Computed values

Task: estimate the r2SCAN result for orthorhombic MoB₄ (110) (Immm) (12.6 Å film).
Answer: WF 5.12 eV